Calculated properties

formula  space group  system  theory  remark  result  experimental value
beta-Ge3N4  P63/m  -  PBE+D3  doubtful: it includes the strain energy of another functional's geometry  formation energy -0.11 eV per atom  Ge3N4 (phase not stated): formation enthalpy = -0.0933 eV/atom
CaLa₂RuO₆  R-3, rhombohedral  gallium atom occupying a ruthenium lattice site, 1-in-4 replacement  DFT-r2SCAN  -  unit-cell edge length a 5.901 angstrom; unit-cell parameter c 13.63 angstrom; ⟨d⟩ from the doped site to its 6 NNs 2.007 angstrom; relative change in volume per atom -0.218 %  -